First-principles data

With r2SCAN+rVV10, we obtain for a shorted capacitor of polar (Pca21) ZrO2 (111) between Ru(0001) electrodes (6 cation planes thick, hcp Ru strained to fit the film, abrupt single-domain model, polarization counted from cubic fluorite, with 1/2 H added for each outermost cation at its top interface) (remark: not checked against measurements) an interface-averaged electron Schottky barrier in the up-polarized state minus that in the down-polarized state of -0.12 eV, an energy difference between polarization states (up minus down) of -0.18 J/m² and a top electrode (TE) bias at which neither polarisation direction is energetically favoured (first-order approximation) of 0.26 V.
With HSE06, we obtain for interstitial O near the a-HfO2/a-SiO2 interface (4.0 Å into the amorphous SiO2 from interface 1, bonded to 2 O at charge +2, bonded to 3 Hf at charge -2) (remark: one site in one model; the defect moves or rebonds away from this site; its depth differs with its charge) a total spin moment in charge state -2 of 0.00 Bohr magnetons, a minimum bond length at the O atom (O–Hf bond), charge state -2 of 1.999 Å and an IAO charge on the oxygen atom (q = -2) of -0.75 e.
With r2SCAN+rVV10, we obtain for wurtzite GaN with Be on 4.17% of the cation sites and Ge on 4.17% of the cation sites (stress-free, one quasi-random Ga44Be2Ge2N48 cell, lowest unconstrained path found for polarization reversal in 48 formula units) (remark: not checked against measurements) a ferroelectric switching barrier of 118.7 meV per formula unit.
With HSE06 on r2SCAN geometries, we obtain for an O atom (bonded to 4 Zn; 3.05 Å from the defect) at an O vacancy (charge 0; the missing O was bonded to 1 In and 3 Zn; nearest metals Zn at 1.6 Å, Zn at 1.8 Å, Zn at 1.8 Å, In at 2.6 Å and Zn at 3.1 Å) in amorphous In-Zn-O with In:Zn = 1:3 (remark: such values missed their lab check; a learned potential made the glass) a ¹⁷O quadrupole coupling constant (C_Q) of -2.35 MHz.